Simulation summary

CdCo₃Ge₂ (space group #191) / r2SCAN / atomic volume: 14.7 Å³/atom